Crystal	Case	Theory	Remark	Result
Ru + Rh system (two neutral atoms in free space)	lowest electronic state found, the interaction energy over the bare nuclei's repulsion	scalar-relativistic r²SCAN	not checked against measurements	screening function (0.7 Å apart) 0.0232; screening function (0.8 Å apart) 0.0153; screening function (0.9 Å apart) 0.0100; screening function (1 Å apart) 0.00660; screening function (1.1 Å apart) 0.00433; screening function (1.2 Å apart) 0.00281
C + Bi system (two neutral atoms in free space)	lowest electronic state found, the interaction energy over the bare nuclei's repulsion	scalar-relativistic r²SCAN	not checked against measurements	screening function (0.2 Å apart) 0.220; screening function (0.25 Å apart) 0.172; screening function (0.3 Å apart) 0.135; screening function (0.35 Å apart) 0.107; screening function (0.4 Å apart) 0.0862; screening function (0.45 Å apart) 0.0704
an isolated pair of neutral P and Ar atoms	lowest electronic state found, the interaction energy over the bare nuclei's repulsion	scalar-relativistic r²SCAN	not checked against measurements	screening function (2.8 Å apart) 0.000240; screening function (3 Å apart) 0.000129; screening function (3.25 Å apart) 5.36e-05; screening function (3.5 Å apart) 1.74e-05
As + Hg system (two neutral atoms in free space)	lowest electronic state found, the interaction energy over the bare nuclei's repulsion	scalar-relativistic r²SCAN	not checked against measurements	screening function (0.35 Å apart) 0.0836; screening function (0.4 Å apart) 0.0658; screening function (0.45 Å apart) 0.0523; screening function (0.5 Å apart) 0.0415; screening function (0.6 Å apart) 0.0263; screening function (0.7 Å apart) 0.0175
Xe + Ba system (two neutral atoms in free space)	lowest electronic state found, the interaction energy over the bare nuclei's repulsion	scalar-relativistic r²SCAN	not checked against measurements	screening function (1.4 Å apart) 0.00305; screening function (1.5 Å apart) 0.00240; screening function (1.6 Å apart) 0.00190; screening function (1.8 Å apart) 0.00116; screening function (2 Å apart) 0.000692; screening function (2.2 Å apart) 0.000408
an isolated pair of neutral I and Os atoms	lowest electronic state found, the interaction energy over the bare nuclei's repulsion	scalar-relativistic r²SCAN	not checked against measurements; lacks spin-orbit coupling, which matters here	screening function (2 Å apart) 1.38e-05; screening function (2.2 Å apart) -7.91e-05; screening function (2.4 Å apart) -0.000114
an isolated pair of neutral Ga and In atoms	lowest electronic state found, the interaction energy over the bare nuclei's repulsion	scalar-relativistic r²SCAN	not checked against measurements	screening function (0.3 Å apart) 0.128; screening function (0.35 Å apart) 0.100; screening function (0.4 Å apart) 0.0805; screening function (0.45 Å apart) 0.0647; screening function (0.5 Å apart) 0.0511; screening function (0.6 Å apart) 0.0331
F + Co system (two neutral atoms in free space)	lowest electronic state found, the interaction energy over the bare nuclei's repulsion	scalar-relativistic r²SCAN	not checked against measurements; r2SCAN's free Co atom has a configuration that isn't the lowest in CCSD(T)	screening function (0.7 Å apart) 0.0278; screening function (0.8 Å apart) 0.0188; screening function (0.9 Å apart) 0.0125; screening function (1 Å apart) 0.00774; screening function (1.1 Å apart) 0.00429; screening function (1.2 Å apart) 0.00187
an isolated pair of neutral Mn and Ga atoms	lowest electronic state found, the interaction energy over the bare nuclei's repulsion	scalar-relativistic r²SCAN	not checked against measurements	screening function (0.6 Å apart) 0.0356; screening function (0.7 Å apart) 0.0244; screening function (0.8 Å apart) 0.0172; screening function (0.9 Å apart) 0.0121; screening function (1 Å apart) 0.00844; screening function (1.1 Å apart) 0.00591
P + Zn system (two neutral atoms in free space)	lowest electronic state found, the interaction energy over the bare nuclei's repulsion	scalar-relativistic r²SCAN	not checked against measurements	screening function (1.8 Å apart) 0.000273; screening function (2 Å apart) -1.48e-05; screening function (2.2 Å apart) -0.000158
Te + Cs system (two neutral atoms in free space)	lowest electronic state found, the interaction energy over the bare nuclei's repulsion	scalar-relativistic r²SCAN	not checked against measurements	screening function (0.35 Å apart) 0.0865; screening function (0.4 Å apart) 0.0692; screening function (0.45 Å apart) 0.0558; screening function (0.5 Å apart) 0.0457; screening function (0.6 Å apart) 0.0304; screening function (0.7 Å apart) 0.0214
P + Hg system (two neutral atoms in free space)	lowest electronic state found, the interaction energy over the bare nuclei's repulsion	scalar-relativistic r²SCAN	not checked against measurements	screening function (0.6 Å apart) 0.0336; screening function (0.7 Å apart) 0.0235; screening function (0.8 Å apart) 0.0165; screening function (0.9 Å apart) 0.0115; screening function (1 Å apart) 0.00796; screening function (1.1 Å apart) 0.00556
an isolated pair of neutral Li and Zr atoms	lowest electronic state found, the interaction energy over the bare nuclei's repulsion	scalar-relativistic r²SCAN	not checked against measurements	screening function (0.35 Å apart) 0.156; screening function (0.4 Å apart) 0.128; screening function (0.45 Å apart) 0.106; screening function (0.5 Å apart) 0.0871
an isolated pair of neutral Re and Bi atoms	lowest electronic state found, the interaction energy over the bare nuclei's repulsion	scalar-relativistic r²SCAN	not checked against measurements	screening function (0.45 Å apart) 0.0409; screening function (0.5 Å apart) 0.0315; screening function (0.6 Å apart) 0.0197; screening function (0.7 Å apart) 0.0128; screening function (0.8 Å apart) 0.00860; screening function (0.9 Å apart) 0.00588
F + Ge system (two neutral atoms in free space)	lowest electronic state found, the interaction energy over the bare nuclei's repulsion	scalar-relativistic r²SCAN	not checked against measurements	screening function (1 Å apart) 0.00873; screening function (1.1 Å apart) 0.00476; screening function (1.2 Å apart) 0.00211; screening function (1.3 Å apart) 0.000364; screening function (1.4 Å apart) -0.000765; screening function (1.5 Å apart) -0.00148
Os + Pb system (two neutral atoms in free space)	lowest electronic state found, the interaction energy over the bare nuclei's repulsion	scalar-relativistic r²SCAN	not checked against measurements; lacks spin-orbit coupling, which matters here	screening function (2 Å apart) 3.35e-05; screening function (2.2 Å apart) -4.48e-05; screening function (2.4 Å apart) -7.74e-05